Calculated properties

formula & symmetry & functional & result \\
\hline
PbCrSeO6 & C2 & r²SCAN & mean Bader atomic volume of lead 21.6 Å3; mean Bader atomic volume of chromium 6.9 Å3; mean Bader atomic volume of selenium 6.5 Å3; mean Bader atomic volume of oxygen 13.4 Å3 \\
NbV2C2 & R-3m & r²SCAN & mean Bader atomic volume of niobium 10.8 Å3; mean Bader atomic volume of vanadium 11.4 Å3; mean Bader atomic volume of carbon 11.1 Å3 \\
BaSnO3 & R-3 & r²SCAN & mean Bader atomic volume of barium 23.9 Å3; mean Bader atomic volume of tin 10.7 Å3; mean Bader atomic volume of oxygen 15.4 Å3 \\
EuRhTeO6 & P-31c & r²SCAN & mean Bader atomic volume of europium 16.3 Å3; mean Bader atomic volume of rhodium 11.7 Å3; mean Bader atomic volume of tellurium 8.7 Å3; mean Bader atomic volume of oxygen 13.6 Å3 \\
Ti2Pd9Te & P4/mmm & r²SCAN & mean Bader atomic volume of titanium 9.6 Å3; mean Bader atomic volume of palladium 16.3 Å3; mean Bader atomic volume of tellurium 20.2 Å3 \\
C4H5CdClN2O3 & P21/c & r2SCAN+rVV10 & mean Bader atomic volume of cadmium 15.5 Å3; mean Bader atomic volume of carbon 8.6 Å3; mean Bader atomic volume of oxygen 16.8 Å3; mean Bader atomic volume of nitrogen 12.2 Å3; mean Bader atomic volume of hydrogen 3.6 Å3; mean Bader atomic volume of chlorine 31.1 Å3 \\
Mn3Pd2Pt3 & Cmmm & r²SCAN & mean Bader atomic volume of manganese 10.5 Å3; mean Bader atomic volume of palladium 15.9 Å3; mean Bader atomic volume of platinum 18.5 Å3 \\
BaPd2S3 & P41212 & r²SCAN & mean Bader atomic volume of barium 28.4 Å3; mean Bader atomic volume of palladium 20.1 Å3; mean Bader atomic volume of sulfur 24.9 Å3 \\
La3AuGe3 & Imm2 & r²SCAN & mean Bader atomic volume of lanthanum 24.8 Å3; mean Bader atomic volume of gold 27.1 Å3; mean Bader atomic volume of germanium 26.9 Å3 \\
GdTaC2 & R-3m & r²SCAN & mean Bader atomic volume of gadolinium 14.6 Å3; mean Bader atomic volume of tantalum 11.5 Å3; mean Bader atomic volume of carbon 13.7 Å3 \\
PdV2Se2S4 & C2/m & r2SCAN+rVV10 & mean Bader atomic volume of palladium 17.0 Å3; mean Bader atomic volume of vanadium 8.6 Å3; mean Bader atomic volume of selenium 23.9 Å3; mean Bader atomic volume of sulfur 21.0 Å3 \\
SrRh2(SeO3)4 & P2/m & r²SCAN & mean Bader atomic volume of strontium 17.1 Å3; mean Bader atomic volume of rhodium 12.0 Å3; mean Bader atomic volume of selenium 14.3 Å3; mean Bader atomic volume of oxygen 13.8 Å3 \\
Ca4Ag3 & R-3m & r²SCAN & mean Bader atomic volume of calcium 17.3 Å3; mean Bader atomic volume of silver 43.1 Å3 \\
Y2Rh3PtIn2 & P3m1 & r²SCAN & mean Bader atomic volume of yttrium 14.8 Å3; mean Bader atomic volume of rhodium 21.4 Å3; mean Bader atomic volume of platinum 24.5 Å3; mean Bader atomic volume of indium 19.0 Å3 \\
Mg3Hf2Zr2 & Cmmm & r²SCAN & mean Bader atomic volume of magnesium 20.6 Å3; mean Bader atomic volume of hafnium 25.0 Å3; mean Bader atomic volume of zirconium 24.7 Å3 \\
C5H9Al3FN2O12P3 & P-1 & r2SCAN+rVV10 & mean Bader atomic volume of nitrogen 11.6 Å3; mean Bader atomic volume of hydrogen 5.8 Å3; mean Bader atomic volume of aluminum 3.4 Å3; mean Bader atomic volume of carbon 10.2 Å3; mean Bader atomic volume of phosphorus 2.7 Å3; mean Bader atomic volume of oxygen 17.3 Å3 \\
Cs2KTlCl4 & P2/m & r2SCAN+rVV10 & mean Bader atomic volume of cesium 38.9 Å3; mean Bader atomic volume of potassium 22.1 Å3; mean Bader atomic volume of thallium 33.3 Å3; mean Bader atomic volume of chlorine 37.6 Å3 \\
Zr2RuB6 & Pbam & r²SCAN & mean Bader atomic volume of zirconium 11.7 Å3; mean Bader atomic volume of ruthenium 13.6 Å3; mean Bader atomic volume of boron 8.4 Å3 \\
NiSnBr6 & P-31c & r2SCAN+U+rVV10 & mean Bader atomic volume of nickel 11.1 Å3; mean Bader atomic volume of tin 14.5 Å3; mean Bader atomic volume of bromine 33.5 Å3 \\
SrTiO3 & R-3 & r²SCAN & mean Bader atomic volume of strontium 16.3 Å3; mean Bader atomic volume of titanium 7.2 Å3; mean Bader atomic volume of oxygen 14.2 Å3 \\
LaAu6Ga4 & P-6m2 & r²SCAN & mean Bader atomic volume of lanthanum 22.1 Å3; mean Bader atomic volume of gold 21.6 Å3; mean Bader atomic volume of gallium 13.5 Å3 \\
Ca4FeN4 & Ibca & r²SCAN & mean Bader atomic volume of calcium 12.5 Å3; mean Bader atomic volume of iron 12.2 Å3; mean Bader atomic volume of nitrogen 17.4 Å3 \\
MnPt3Ge & P-1 & r²SCAN & mean Bader atomic volume of manganese 10.5 Å3; mean Bader atomic volume of platinum 18.1 Å3; mean Bader atomic volume of germanium 11.9 Å3 \\
FrLi2I3 & P-4m2 & r2SCAN+rVV10 & mean Bader atomic volume of francium 43.3 Å3; mean Bader atomic volume of lithium 4.2 Å3; mean Bader atomic volume of iodine 57.9 Å3 \\